Simulation summary

Within DFT-HSE06, a (010)-oriented Ca2Cu2Sn surface (space group C2/c) (film thickness 11.2 Å) is found to have a calculated band gap of 0.00 eV.

Experiment gives undoped MgSe (zinc blende, F-43m) a band gap of 4.05 eV (300 K). Within DFT-HSE06, the As_Se defect in MgSe (space group P4_2/mnm) (1 out of 16) is found to have a calculated widest gap near the Fermi level of 1.601 eV, a calculated gap between filled and empty levels of 1.499 eV, a net spin moment of the cell of 1 μB and a largest spin moment on one atom of 0.451 μB.